Calculated properties

We ran LAK on r²SCAN geometries on an O atom (bonded to 1 In, 1 Ga and 1 Zn; 3.09 Å from the defect) at an O vacancy holding one H (charge -1; as H on metal; the missing O was bonded to 1 Ga and 3 Zn; nearest metals Zn at 2.0 Å, Ga at 2.2 Å, Zn at 2.5 Å, Zn at 2.5 Å and Zn at 2.7 Å) in amorphous InGaZnO4 with a low mass density of 5.53 g cm⁻³ (remark: such values missed their lab check; a learned potential made the glass; it may ionize in a larger cell; metals trap two of the electrons, and in HSE06 such forms are almost never as stable as charge +1) and found that its quadrupole coupling C_Q of ¹⁷O is 4.68 MHz.